Simulation summary

## a-SiO$_2$, one HF molecule
transition-state theory on r²SCAN+rVV10 results
remark: not checked against measurements; a learned potential made the glass; may hold only below about 10^4 Pa; uncertain by an order of magnitude or more; a real film may be far more permeable; in some cells a lower path may be missing, or one of the path's saddles is unconfirmed, so the barrier may be too low
log10 permeability in mol/(m s Pa) at 25 °C (dilute-gas limit, median of 5 cells): -15.4